First-principles data

rev-vdW-DF2 predicts that an isolated sheet of monoclinic Hf2ZrSe4Te2 [Cm, no. 8] (2-layer slab) has a work function φ of 5.1 eV.

N12 gives a (11-20) slab of LaIrZn intermetallic (≈11-Å-thick layer) a work function φ of 3.0 eV.

vdW-DF2 gives the (1 0 1) surface plane of tetragonal Nb5WMn4 intermetallic [P4/mmm, no. 123] (t_film = 12.0 Å) a work function φ of 3.7 eV.

GGA-PBEsol predicts that the (1 1 0) surface plane of tetragonal VW2Ge3Si3 [I4mm, no. 107] (t_film = 4.6 Å) has a work function φ of 4.6 eV.

r²SCAN gives the (10-10) surface plane of hexagonal Sc3IrGa2Al3 intermetallic [P-62m, no. 189] (t_film = 5.7 Å) a work function φ of 3.5 eV.

r²SCAN predicts that the (1 1 0) surface plane of tetragonal Mg2Sc2Co intermetallic [I4/mmm, no. 139] (t_film = 8.8 Å) has a work function φ of 3.6 eV.

r²SCAN predicts that the (001) surface of YRu4P2 [P42/mnm] (9.4 Å film) has a work function φ of 4.2 eV.

GGA-PBEsol predicts that the (1 0 0) surface plane of tetragonal zirconium vanadium boride ZrV2B2 [I4/mmm, no. 139] (t_film = 10.2 Å) has a work function φ of 4.2 eV.

r2SCAN+SOC gives the (101) surface of MgSc5Ir4 [P4/mmm] (12.3 Å film) a work function φ of 3.7 eV.

GGA-PBEsol gives the (11-20) surface of Ca3Zn2Ga [P-3m1] (7.7 Å film) a work function φ of 3.3 eV.

GGA-PBEsol predicts that the (110) surface of RhCo2Ni [P4mm] (5.4 Å film) has a work function φ of 4.9 eV.

r²SCAN gives the (001) surface of Ba2AgO4 [I4/mmm] (12.9 Å film) a work function φ of 3.5 eV.